Computed values

At the HSE06@PBE level, O6 Pb2 Sn1 Zr1 (#25) (+1% biaxial strain in (001), no Poisson relaxation) shows a theoretical Eg^dir of 3.333 eV.

According to PBE, Tl2CdTiTe4 (I-42m) (remark: doubtful) has an effective mass of electrons of 0.42 m_e.

According to PBE+D3(BJ), trigonal Se (#154) (under biaxial strain of +1% in the (0001) plane) (remark: doubtful: it relaxed to a cell whose proportions differ from the given one's by over 8%) has an E_strain of 0.351 meV atom⁻¹ and an average in-plane stress (tensile positive) of 0.290 GPa.

At the LDA level, a sheet of MgGe2O3 shows an ionization potential (IP) of 4.94 eV.